When Mn substituting for Ti in ZrTi2V3C6 (C2/m) (1 in 4) is calculated with DFT (LDA), the density of states within about 0.4 eV of the Fermi energy is 0.479 states/eV per atom, the spin polarization around the Fermi energy is 3.57 %, the total spin magnetic moment of the cell is 1.647 μB and the largest atomic spin magnetic moment is 1.956 μB.
When the Zr_Ta defect (next to 2 Ir and 6 W) in orthorhombic Ta4W3Ir (Pmmm, no. 47) (1 out of 16) is calculated with r2SCAN-L, the density of states within about 0.4 eV of the Fermi energy is 0.543 states/eV per atom.
When the Zn_Al defect in trigonal ZrRuAl (P31m, no. 157) (1 out of 9) is calculated with r2SCAN+SOC, the density of states within about 0.4 eV of the Fermi energy is 0.662 states/eV per atom.
When the Nb_Ti defect in trigonal TiTaGe (P31m, no. 157) (1 out of 9) is calculated with DFT (r2SCAN), the density of states within about 0.4 eV of the Fermi energy is 0.766 states/eV per atom.
When the C_i^× defect in trigonal Ru2Rh (P-3m1, no. 164) (54-atom supercell) is calculated with hybrid DFT (HSE06), the density of states within about 0.4 eV of the Fermi energy is 0.811 states/eV per atom.
We ran HISS on the Ru_Nb defect in trigonal Nb2C (P-3m1, no. 164) (1 out of 18) and found that its density of states within about 0.4 eV of the Fermi energy is 0.270 states/eV per atom.
We ran rMS-RPBEl on the In_Si defect (site 3 of 3) in beta′-Mg9Si5 (1 out of 10) and found that its density of states within about 0.4 eV of the Fermi energy is 0.166 states/eV per atom.
When Ba substituting for Nb in Nb (Im-3m) (6.25% Ba) is calculated with vdW-DF3-opt1, the density of states within about 0.4 eV of the Fermi energy is 1.303 states/eV per atom.
When the Sn_Sb defect (5-fold site) in orthorhombic La2PtNi4Sb3 (C222, no. 21) (1 out of 9) is calculated with r2SCAN+rVV10, the density of states within about 0.4 eV of the Fermi energy is 0.686 states/eV per atom.
We ran DFT (LDA) on Ba2Zn4AlSn3 (P-4m2) (remark: doubtful) and found that its density of states within about 0.4 eV of the Fermi energy is 0.275 states/eV per atom.
When rhombohedral Rh3S8 (R-3, no. 148) is calculated with r2SCAN+rVV10, the density of states within about 0.4 eV of the Fermi energy is 0.338 states/eV per atom.
We ran DFT (r2SCAN) on tetragonal NbRhPtZn (I-4m2, no. 119) and found that its density of states within about 0.4 eV of the Fermi energy is 0.444 states/eV per atom.
When Si substituting for C (site 3 of 3) in Ti4Cr2C3N3 (P3m1) (1 in 12) is calculated with DFT-PBEsol, the density of states within about 0.4 eV of the Fermi energy is 0.354 states/eV per atom, the spin polarization around the Fermi energy is -5.80 %, the total spin magnetic moment of the cell is 9.776 μB and the largest atomic spin magnetic moment is 2.016 μB.
When In substituting for Au (next to 6 Al and 4 Au) in Au3Al2 (Pnma) (1 in 24) is calculated with BEEF-vdW, the density of states within about 0.4 eV of the Fermi energy is 0.242 states/eV per atom.
When rhombohedral Ca2IrSi (R3m, no. 160) is calculated with rSCAN, the density of states within about 0.4 eV of the Fermi energy is 0.693 states/eV per atom.
We ran DFT (r2SCAN) on the Pt_Sn defect in A15 Nb3Sn (Pm-3n, no. 223) (1 out of 8) and found that its density of states within about 0.4 eV of the Fermi energy is 1.029 states/eV per atom.
When tetragonal CuInCr4Se8 (I-4m2, no. 119) is calculated with DFT (r2SCAN), the density of states within about 0.4 eV of the Fermi energy is 0.142 states/eV per atom, the spin polarization around the Fermi energy is 61.99 % and the largest atomic spin magnetic moment is 3.120 μB.
When cubic Pr3Tl (Pm-3m, no. 221) is calculated with DFT-PBEsol, the density of states within about 0.4 eV of the Fermi energy is 5.435 states/eV per atom, the spin polarization around the Fermi energy is 80.22 % and the largest atomic spin magnetic moment is 2.362 μB.
We ran v2-sregTM on the Sc_Pt defect in isoferroplatinum (FePt3) (dopant: Sc, 16.7%) (remark: not the ground state) and found that its density of states within about 0.4 eV of the Fermi energy is 0.733 states/eV per atom, its spin polarization around the Fermi energy is -39.20 %, its total spin magnetic moment of the cell is 6.995 μB and its largest atomic spin magnetic moment is 2.994 μB.
We ran DFT (r2SCAN) on Y9Cu2Pd22Au3 (P1) (middle pair) and found that its density of states within about 0.4 eV of the Fermi energy is 0.391 states/eV per atom.
We ran hybrid DFT (HSE06) on the V_Sr^× defect in monoclinic SrAu3Ge (C2/m, no. 12) (30-atom supercell) (remark: doubtful: the average over energy may be far from the value at the Fermi level itself, and can even change the other way) and found that its density of states within about 0.4 eV of the Fermi energy is 0.273 states/eV per atom.
When a 2D form of MnAsS4 is calculated with hybrid DFT (HSE06), the density of states within about 0.4 eV of the Fermi energy is 0.160 states/eV per atom, the spin polarization around the Fermi energy is -0.53 % and the largest atomic spin magnetic moment is 3.165 μB.
When tetragonal Pd10AgAu (P4/mmm, no. 123) is calculated with hybrid DFT (HSE06), the density of states within about 0.4 eV of the Fermi energy is 0.952 states/eV per atom.
We ran hybrid DFT (HSE06) on Be substituting for Al in WAl12 (Im-3) (4.17% Be) and found that its density of states within about 0.4 eV of the Fermi energy is 0.301 states/eV per atom.
When the Cu_Co defect in orthorhombic BaGd2CoO5 (Immm, no. 71) (1 out of 4) is calculated with DFT-PBEsol, the density of states within about 0.4 eV of the Fermi energy is 0.192 states/eV per atom, the spin polarization around the Fermi energy is -44.73 %, the total spin magnetic moment of the cell is 62.27 μB and the largest atomic spin magnetic moment is 6.851 μB.
When the Na_Sn defect in D019 Ti3Sn (1 out of 6) is calculated with DFT-PBEsol, the density of states within about 0.4 eV of the Fermi energy is 1.190 states/eV per atom.
When the Mo_Zr defect in rock-salt ZrC (Fm-3m, no. 225) (1 out of 16) is calculated with OFR2, the density of states within about 0.4 eV of the Fermi energy is 0.233 states/eV per atom.
When orthorhombic SrPd4Si (Pmma, no. 51) is calculated with DFT (r2SCAN), the density of states within about 0.4 eV of the Fermi energy is 0.325 states/eV per atom.
We ran AM05 on tetragonal Pt3NiAl4 (P4/mmm, no. 123) and found that its density of states within about 0.4 eV of the Fermi energy is 0.388 states/eV per atom.
We ran DFT (LDA) on rhombohedral Pd5In (R32, no. 155) and found that its density of states within about 0.4 eV of the Fermi energy is 1.044 states/eV per atom.
We ran MS-B86bl on the Ir_Hf^× defect (site 1 of 3) in triclinic Hf6Ir5Rh (P-1, no. 2) (24-atom supercell) and found that its density of states within about 0.4 eV of the Fermi energy is 0.508 states/eV per atom.
We ran hybrid DFT (HSE06) on the Bi_Te defect in a sheet of Ga2S2Te (1 out of 12) and found that its density of states within about 0.4 eV of the Fermi energy is 0.163 states/eV per atom.